Calculations on CsScGeS4 (I222) with G0W0 from r2SCAN, before the exciton yield a calculated band gap by G0W0, before the exciton of 4.77 eV.
Calculations on ScGaAl2O6 (R3) with G0W0 from r2SCAN, before the exciton yield a calculated band gap by G0W0, before the exciton of 7.38 eV.
With G0W0 from r2SCAN, before the exciton, we obtain for stibiocolumbite (NbSbO4) a calculated band gap by G0W0, before the exciton of 4.17 eV.
With G0W0 from r2SCAN, before the exciton, we obtain for potassium stannate (Pnma) a calculated band gap by G0W0, before the exciton of 4.91 eV.
Calculations on rubidium tetraborate (P-1) with G0W0 from r2SCAN, before the exciton yield a calculated band gap by G0W0, before the exciton of 7.94 eV.
Calculations on Si(BF4)2F2 (I-4m2) with G0W0 from r2SCAN, before the exciton yield a calculated band gap by G0W0, before the exciton of 14.60 eV.
With G0W0 from r2SCAN, before the exciton, we obtain for Li2BeO2 (Ibam) a calculated band gap by G0W0, before the exciton of 9.14 eV.
Calculations on La2NI3 (P-1) with G0W0 from r2SCAN, before the exciton yield a calculated band gap by G0W0, before the exciton of 4.46 eV.
With G0W0 from r2SCAN, before the exciton, we obtain for Ba2PdHfO6 (Fm-3m) a calculated band gap by G0W0, before the exciton of 2.97 eV.
With G0W0 from r2SCAN, before the exciton, we obtain for CsBC2O6 (I-42d) a calculated band gap by G0W0, before the exciton of 8.98 eV.